First-principles data

compound	method	remark	net magnetic moment μ [μB per atom]
orthorhombic TiSmO3	r2SCAN meta-GGA	4f moments left out; the magnetic order is undecided	0.20